Q: What does hybrid DFT (HSE06) give for WV2Ti (space group Immm) (-1% biaxial strain in the (100) plane)?
A: The DOS within ~0.2 eV of EF is 0.956 states/eV per atom, the mean carrier speed at the Fermi energy is 3.968 10⁵ m/s, the strain energy per atom is 2.731 meV/atom and the average in-plane stress (tensile positive) is -3.049 GPa.